Q: What does r2SCAN+rVV10 give for PtK2Br4 (space group No. 123)?
A: The volume is 32 Å³/atom.

Task: estimate the r2SCANh result for AlScP2 (space group No. 122).
Answer: volume 23 Å³/atom